Calculated properties

Cs2AgI7 in I4/mmm | DFT-PBEsol | calculated bandgap: 0.1 eV
Cs2CrP2 in P-1 | HSE06+D3 | calculated bandgap: 0.0 eV